Calculated properties

Calculations on α-cristobalite silica with rSCAN (remark: doubtful: it includes the strain energy of another functional's geometry) yield a ΔE relative to P6222 of -7.11 meV per atom.

With LDA, we obtain for ZrGe2 (space group I4/mmm) (remark: doubtful: it includes the strain energy of another functional's geometry) a ΔE relative to P6222 of 204.4 meV per atom.

With PET-OMat-S (machine-learned potential), we obtain for Mg2Ni (space group Fm-3m) a ΔE relative to P6222 of 218.8 meV per atom.